First-principles data

With r2SCAN, we obtain for the (201) facet of ScNiSi [Pnma] (spin-unpolarized) a surface energy γ of 1.83 J/m^2.
Calculations on the (0001) facet of Ti6CO2 [P-31m] with r2SCAN yield a surface energy γ of 1.99 J/m^2.
With r2SCAN, we obtain for the (101) facet of CuSc8Al7F48 [P-1] a surface energy γ of 0.80 J/m^2.
Calculations on the (10-10) facet of Nb2PdAl3 [P63/mmc] with r2SCAN yield a surface energy γ of 2.18 J/m^2.
With r2SCAN, we obtain for the (110) facet of V5SiC2 [Immm] a surface energy γ of 2.80 J/m^2.
Calculations on the (210) facet of SrCaTiNbO6 [F-43m] with r2SCAN+rVV10 yield a surface energy γ of 1.63 J/m^2.
Calculations on the (001) facet of Ba2WO3F4 [Cc] with r2SCAN+rVV10 yield a surface energy γ of 0.61 J/m^2.
Calculations on the (001) facet of tetragonal lanthanum oxychloride [P4/nmm] with r2SCAN yield a surface energy γ of 0.24 J/m^2.
With r2SCAN, we obtain for the (20-21) facet of ordered Zr0.5Ti0.5As [P63mc] a surface energy γ of 1.25 J/m^2.
Calculations on the (100) facet of ordered MgSe0.8S0.2 [Cmc21] with r2SCAN yield a surface energy γ of 0.53 J/m^2.
With r2SCAN, we obtain for the (001) surface of Mg3Si4O10(O2) [Cc] a surface energy γ of 0.03 J/m^2.
With r2SCAN, we obtain for the (21-31) facet of Sc3Ni2Al4 [P-6] (spin-unpolarized) a surface energy γ of 1.76 J/m^2.
Calculations on the (01-15) facet of alpha-germanium telluride [R3m] with r2SCAN yield a surface energy γ of 0.22 J/m^2.
Calculations on the (102) facet of Ag4Ta7(AsF6)F42 [P1] with r2SCAN+D4 yield a surface energy γ of 0.17 J/m^2.
Calculations on the (100) facet of Sr3SiO5 (tristrontium silicate) [P4/ncc] with r2SCAN yield a surface energy γ of 1.03 J/m^2.
With r2SCAN, we obtain for the (101) surface of TaBe8Sn7As16 [I-4] a surface energy γ of 0.75 J/m^2.
Calculations on the (310) surface of K2Pb2Te3 [C2/c] with r2SCAN+rVV10 yield a surface energy γ of 0.30 J/m^2.
Calculations on the (121) surface of Ni7Ge4 [Imm2] (no spin) with r2SCAN yield a surface energy γ of 1.60 J/m^2.
With r2SCAN, we obtain for the (116) facet of Ba2Zn3As2O2 [I4/mmm] a surface energy γ of 0.72 J/m^2.
Calculations on the (3-1-21) facet of Mn4Co3 [R-3] with r2SCAN yield a surface energy γ of 2.46 J/m^2.
Calculations on the (310) facet of Sr3Au4Al4 [I-43m] with PBEsol yield a surface energy γ of 0.96 J/m^2.
With r2SCAN, we obtain for the (010) facet of Lu3Ge4 [Cmcm] a surface energy γ of 1.05 J/m^2.
Calculations on the (103) surface of Hf2Si [I4/mcm] with r2SCAN yield a surface energy γ of 2.50 J/m^2.
With r2SCAN, we obtain for the (11-1) surface of ScZr5N4 [C2/m] a surface energy γ of 1.98 J/m^2.